DFT results

Q: What does r2SCAN give for GaBiO4 (Cmmm, No. 65)?
A: The Bader volume averaged over Bi sites is 12.3 Å^3, the Bader volume averaged over Ga sites is 7.3 Å^3 and the Bader volume averaged over O sites is 12.7 Å^3.